DFT results

Task: estimate the r2SCAN ΔSCF result for an O atom (neighbours Ga at 1.91 Å (which has 5 O), In at 2.12 Å (6 O), In at 2.13 Å (5 O); 2.78 Å from the defect) at an O vacancy (charge 0; the missing O was bonded to 1 In and 2 Ga; nearest metals In at 1.5 Å, Ga at 1.8 Å, Ga at 2.5 Å, Ga at 3.4 Å and Ga at 3.7 Å) in a-In-Ga-O (cation ratio In:Ga = 1:5) (remark: not checked against measurements; a learned potential made the glass).
Answer: O 1s chemical shift in binding energy, referenced to the average of all O sites in the defect-free film -0.59 eV

Q: What does PBEsol ΔSCF on r2SCAN+rVV10 geometries give for an O atom (bonded to C, and to Si of the surface) of intact adsorbed acetone on dehydrated a-SiO$_2$ (strained, exposed Si sites, 1.4 free OH nm⁻²) (coverage 0.69 per nm²) (remark: not checked against measurements; one small patch, and a learned potential made the glass; the surface is metastable, as it has a lower form; at best metastable, as a reacted form is lower; less sure, as electrons probably drifted into a level that the hole pulls down)?
A: The core-level O 1s binding-energy shift (relative to O bonded to C in gaseous acetone) is 2.43 eV.

Task: estimate the HSE06 ΔSCF on r2SCAN geometries result for the nitrogen-hydrogen pair (N$_\text{O}$–H$_\text{i}$) in monoclinic ZrO$_2$ (#14) (charge +2, on the O site with 3 Zr at 2.05 to 2.16 Å, atom: O with 1 N at 1.48 Å and 3 Zr at 2.23 to 2.28 Å, 1.5 Å from the defect) (remark: such values missed their lab check).
Answer: O 1s binding energy shift with respect to the corresponding site in the pristine bulk 2.94 eV and O 1s binding energy minus its site-averaged value in the defect-free lattice 2.69 eV

Q: What does HSE06 ΔSCF give for an O atom (bonded to 4 Al at 1.83 to 2.01 Å; 2.2 Å from the defect's centre; 2.6 Å into the amorphous Al2O3 from the interface at the Ga face (0001) of Al0.25Ga0.75N) at an O vacancy (charge +2; 0.8 Å into the amorphous Al2O3 from the interface at the Ga face (0001) of Al0.25Ga0.75N) in a stack of Al$_2$O$_3$ film on the Al$_{0.25}$Ga$_{0.75}$N(0001) substrate (remark: atoms' shifts narrowly missed their lab check; one small model of the interface; the glass has partly ordered)?
A: The ΔBE (O 1s, same atom, with defect minus without) is 1.43 eV.

Task: estimate the HSE06 ΔSCF on r2SCAN geometries result for an O atom (neighbours Ga at 1.87 Å (which has 4 O), Ga at 1.90 Å (4 O), In at 2.23 Å (5 O), In at 2.62 Å (5 O); 2.4 Å from the defect) at an O vacancy holding one H (charge +1; as H on metal; the missing O was bonded to 3 In; nearest metals In at 2.0 Å, In at 2.2 Å, In at 2.2 Å, Ga at 3.0 Å and Zn at 3.1 Å) in amorphous 4:2:3 indium-gallium-zinc oxide (remark: not checked against measurements; a learned potential made the glass; without the cell's charged background, about 0.2 eV higher per unit of positive charge).
Answer: O 1s chemical shift in binding energy, referenced to the average of all O sites in the defect-free film 0.57 eV

Q: What does HSE06 ΔSCF on r2SCAN geometries give for an O atom (neighbours Ga at 1.76 Å (which has 4 O), In at 1.99 Å (4 O); 3.55 Å from the defect) at an O vacancy holding one H (charge -1; as H on metal; the missing O was bonded to 2 In and 1 Zn; nearest metals In at 1.9 Å, Zn at 2.2 Å, In at 2.2 Å, Ga at 3.3 Å and Ga at 3.6 Å) in amorphous InGaZnO4 (remark: not checked against measurements; a learned potential made the glass; it may ionize in a larger cell; metals trap two of the electrons, and in HSE06 such forms are almost never as stable as charge +1; includes a lasting rearrangement of the glass; without the cell's charged background, about 0.2 eV higher per unit of positive charge)?
A: The O 1s chemical shift in binding energy, referenced to the average of all O sites in the defect-free film is -0.95 eV.

Task: estimate the LAK ΔSCF on r2SCAN geometries result for an O atom (neighbours Ga at 1.93 Å (which has 4 O), Ga at 1.96 Å (4 O), Ga at 1.99 Å (4 O), In at 2.44 Å (4 O); 2.37 Å from the defect) at an O vacancy holding two H (charge 0; as two H on metals; the missing O was bonded to 2 In and 1 Ga; nearest metals In at 1.8 Å, Ga at 1.8 Å, In at 2.3 Å, Ga at 3.1 Å and Ga at 3.2 Å) in amorphous In-Ga-Zn oxide (In:Ga:Zn = 1:3:2) (remark: not checked against measurements; a learned potential made the glass).
Answer: O 1s chemical shift in binding energy, referenced to the average of all O sites in the defect-free film 0.42 eV

Q: What does PBEsol ΔSCF on r2SCAN geometries give for an O atom (bonded to 1 Al at 1.87 Å and 3 Hf at 2.18 to 2.21 Å; bonded to the added Al; 4.4 Å into the monoclinic HfO2(010) from the electrode's outer plane) at Al on Hf's site (3.4 Å into the monoclinic HfO2(010) from the electrode's outer plane) in a stack of monoclinic HfO2(010) between TiN(001) electrodes with 7.5 more O per nm² (remark: atoms' shifts narrowly missed their lab check; one small model of the interface)?
A: The ΔBE (O 1s, same atom, with defect minus without) is 0.53 eV, the initial-state part of the defect-induced O 1s BE shift (same atom, with vs. without the defect) is 0.37 eV and the screening part of the defect-induced O 1s core-level shift (same atom, with vs. without the defect) is 0.16 eV.

Task: estimate the LAK ΔSCF on r2SCAN geometries result for an O atom (bonded to 3 Hf at 2.05 to 2.25 Å; 2.8 Å from the defect's centre; 4.3 Å into the amorphous HfO2 from the electrode's outer plane) at N on O's site (2.0 Å into the amorphous HfO2 from the electrode's outer plane) in a stack of a-HfO$_2$/a-SiO$_2$ between TiN(001) electrodes with 1.7 extra O atoms per nm² (remark: atoms' shifts narrowly missed their lab check; one small model of the interface).
Answer: ΔBE (O 1s, same atom, with defect minus without) -0.18 eV

Task: estimate the PBEsol ΔSCF on r2SCAN geometries result for a magnesium-on-gallium substitution (Mg$_\text{Ga}$) in monoclinic Ga$_2$O$_3$ (charge -1, on the Ga site with 6 O at 1.94 to 2.07 Å, atom: O with 2 Ga at 1.81 to 1.90 Å and 1 Mg at 2.02 Å, 2.0 Å from the defect) (remark: such values missed their lab check).
Answer: O 1s binding energy shift with respect to the corresponding site in the pristine bulk -0.87 eV and O 1s binding energy minus its site-averaged value in the defect-free lattice -1.09 eV

Q: What does PBEsol ΔSCF on HSE06 geometries give for an O atom (bonded to 3 Hf at 1.97 to 2.09 Å; 3.8 Å from the defect's centre; 3.2 Å into the amorphous HfO2 from the interface) at an O vacancy (charge +1; spin moment 1 μB; 5.5 Å into the amorphous HfO2 from the interface) in a stack of amorphous HfO$_2$/amorphous SiO$_2$ heterostructure (remark: atoms' shifts narrowly missed their lab check; one small model of the interface; the mean of any spin-split line)?
A: The ΔBE (O 1s, same atom, with defect minus without) is 0.26 eV.

Q: What does PBEsol ΔSCF on r2SCAN+rVV10 geometries give for an O atom (bonded to C, and to 2 Hf of the surface) of intact adsorbed MeCHO on amorphous HfO$_2$ with 6.7 OH groups/nm² (coverage 0.84 per nm²) (remark: not checked against measurements; one small patch, and a learned potential made the glass; a bond of the surface opens)?
A: The core-level O 1s binding-energy shift (relative to O bonded to C in gaseous MeCHO) is -2.54 eV.